compound, space group, system, method, volume [Å³ per atom]
LiZn2InS4, No. 121, pressure: 0.5 GPa, DFT-r2SCAN, 20.8